crystal & space group & system & method & remark & result \\
\hline
Mo & Im-3m, #229 & freestanding (100) thin film (t = 3.94 nm), 25 monolayers, 300 K, transport along [011] & PBEsol + non-self-consistent spin-orbit coupling on rescaled r2SCAN geometries & not checked against measurements & ballistic conductance per unit width 40.8 G₀/nm; ballistic conductance per unit cross-sectional area 0.808 ×10¹⁵ S/m²; area-normalized ballistic conductance relative to bulk 0.661; conductivity relative to bulk at the same constant relaxation time 0.427 \\
β-Si$_3$N$_4$ & - & C-for-N substitution, N 2c site on the threefold axis, -1 charge state, free-carrier scattering neglected, directionally averaged & HSE06 (partly with r2SCAN force constants) + T-matrix and Boltzmann transport & the same calculation in r2SCAN missed its lab check on dopants that give free carriers; the defect's scattering is probably a little low; the change in the bonds probably reaches beyond the atoms calculated; this method makes the pure crystal's conductivity far too high; a defect's relative effect may be much too large & defect concentration giving Δκ$_L$/κ$_L$,0 = −10% at 300 K 7.6e+19 per cm³ \\
TaSi2 & P6222 & free-standing 0.48 nm diameter [2-1-10] nanowire, 6 atoms per repeat, as Ta2Si4, 300 K, current along the wire & PBEsol + non-self-consistent spin-orbit coupling on rescaled r2SCAN geometries & not checked against measurements; partly reconstructed from the ideal cut; gapped, so only thermal carriers conduct and the value is very unsure & conductance in the ballistic limit 0.705 G₀; ballistic conductance per unit cross-sectional area 0.303 ×10¹⁵ S/m²; area-normalized ballistic conductance relative to bulk 0.816; conductivity relative to bulk at the same constant relaxation time 0.702 \\
dissociative electron ionisation of an isolated RhFCl molecule into RhCl⁺, atomic fluorine and 2 outgoing electrons & - & - & ωB97M-V//ωB97X-D3(BJ) & not checked against measurements & thermodynamic threshold energy at 0 K 12.94 eV \\
near-interface As vacancy at Al$_2$O$_3$ on cation-terminated In$_{0.5}$Ga$_{0.5}$As(001) & - & within the In$_{0.5}$Ga$_{0.5}$As layer, 4.8 Å from its lower (001) face (cation-terminated) adjoining Al$_2$O$_3$ at interface 2, first shell 2 Ga + 2 In & HISS & one site in one model; a metastable level in HSE06; the same calculation in HSE06 missed its lab check & (+3/+2) charge transition level above the VBM of In$_{0.5}$Ga$_{0.5}$As 0.30 eV \\
Pt(CH$_3$)$_2$ + CH$_3$CH$_2$I → Pt(C$_2$H$_5$)(CH$_3$)$_2$I (gas phase, oxidative addition) & - & - & ωB97X-D3(BJ) & - & C···I separation in the product after cleavage of this bond 3.69 Å; C-I Mayer BO (cleaved bond, product) 0.03; newly formed Pt–C bond distance in the product 2.01 Å; Mayer bond order between the newly bonded Pt and C atoms in the product 0.95; newly formed Pt–I bond distance in the product 2.61 Å; Mayer bond order between the newly bonded Pt and I atoms in the product 0.78 \\
the reaction SiHBr3* → SiBr3* + H* on Si-terminated hexagonal MoSi2(10-11) & - & - & harmonic transition-state theory on optB88-vdW//rev-vdW-DF2 & the same calculation in rev-vdW-DF2 missed its lab check on barriers; DFT didn't follow the whole path & 200 °C forward rate constant, log10(k/s⁻¹) 9.5; 300 °C forward rate constant, log10(k/s⁻¹) 10.0; 400 °C forward rate constant, log10(k/s⁻¹) 10.4; common logarithm of the reaction probability per molecule striking the surface from the gas at 300 °C -1.6 \\
the gas-phase dissociative electron attachment e⁻ + LaCl2(OMe) → LaCl(OMe)⁻ + Cl & - & - & CCSD(T)//ωB97X-D3(BJ) & not checked against measurements & thermodynamic threshold energy at 0 K 4.16 eV \\
ZnO in the flat-layer P6_3/mmc-type hexagonal structure (planarity imposed), 50% of cation sites occupied by Cd & - & zero pressure, one Zn$_{24}$Cd$_{24}$O$_{48}$ SQS & r2SCAN+rVV10 & not checked against measurements & energy relative to the wurtzite phase 55.5 meV per formula unit \\
H2 adsorbed on bare anatase TiO2(101) & - & coverage 0.86 per nm², intact & RPBE-D3//r2SCAN+rVV10 & - & adsorption energy (negative if bound) -0.14 eV \\
gas-phase ion-pair formation e⁻ + GeMe3(NEtMe) → GeMe3⁻ + NEtMe⁺ (rearranged) + e⁻ & - & - & B2GP-PLYP-D3(BJ)//ωB97X-D3(BJ) & not checked against measurements & thermodynamic threshold energy at 0 K 7.26 eV \\
clean MgO(100) & - & surface O atom (bonded to 5 Mg; 2.1 Å below the adsorbate-free surface's top heavy atom) beside reacted F2 (split into 2 × F (on Mg)), adsorption density 0.71 nm⁻² & r2SCAN on r2SCAN+rVV10 geometries & other products may be lower & Q$_{Bader}$ of O (ground state) -1.66 e; QTAIM charge of O in the presence of the core hole, including the hole's charge -0.93 e \\